Within PET-OMat-S (machine-learned potential), SnReS$_{3}$Te (space group P3m1) (remark: doubtful: it includes the strain energy of another functional's geometry) is found to have a ΔE$_{f}$ of -0.07 eV atom⁻¹.